First-principles data

formula; method; remark; transition-state energy relative to the separately adsorbed reactants [eV]
surface step CH2C* + O* → CHC* + OH* on the (10-11) face of ruthenium; optB88-vdW//rev-vdW-DF2; the same calculation in rev-vdW-DF2 missed its lab check; 1.35
surface reaction Al(C2H5)3* + TiCl4* → Al(C2H5)3Cl* + TiCl3* on the Al-terminated γ-TiAl(110) surface; optB88-vdW//rev-vdW-DF2; the same calculation in rev-vdW-DF2 missed its lab check; 0.98